First-principles data

Compound	Symmetry	System	Functional	Result
alpha-alane (aluminum hydride)	-	+0.75% (0001) biaxial strain	PBEsol on HSE06 bands with spin–orbit coupling	isotropically averaged electron mobility μe at 300 K 672.9 cm2/V·s; electron mobility (strain-plane average, 300 K) 483.3 cm2/V·s; 300 K electron mobility, perpendicular to the plane of strain 1052 cm2/V·s
Al3N2Sb	P3m1	-	PET-MAD-S 1.6 (machine-learned potential)	ΔHf -0.86 eV/atom